r2SCAN+rVV10 run on hydroxylated rutile SnO2(110), with 4.7 terminal OH and 4.7 bridging OH per nm², reaction O-H* + HfCp(NMe2)3 → O-Hf(C5H5)(NMe2)2* + HNMe2 (HfCp(NMe2)3 = (cyclopentadienyl)tris(dimethylamido)hafnium), 1.29 nm² cell (remark: sensitive to the slab's thickness) finished: length of the new Hf-O bond in the product = 2.08 Å
r2SCAN+rVV10 run on hydroxylated monoclinic HfO2(-111) slab with a terminal OH density of 2.3 nm⁻² and a bridging OH density of 2.3 nm⁻², reaction O-H* + HfCp(NMe2)3 → O-Hf(C5H5)(NMe2)2* + HNMe2 (HfCp(NMe2)3 = (cyclopentadienyl)tris(dimethylamido)hafnium), slab cell with a surface area of 1.31 nm² finished: length of the new Hf-O bond in the product = 2.04 Å
r2SCAN+rVV10 run on amorphous InGaZnO4 surface with an OH density of 6.9 nm⁻², reaction O-H* + Hf(MeCp)2Me(OMe) → O-Hf(MeCp)2(OMe)* + CH4 (Hf(MeCp)2Me(OMe) = methoxo(methyl)bis(methylcyclopentadienyl)hafnium), slab cell with a surface area of 1.16 nm² (remark: one patch of a glass that a learned potential made; the slab has a lower form) finished: length of the new Hf-O bond in the product = 1.98 Å